r²SCAN+U+rVV10 run on Co₂O₆TeTi (space group P-3) finished: exfoliation energy = 19.5 meV Å⁻²
r²SCAN+rVV10 run on CuGe₆Te₇ (space group R3) finished: exfoliation energy = 29.9 meV Å⁻², exfoliation energy without dispersion correction = 15.8 meV Å⁻²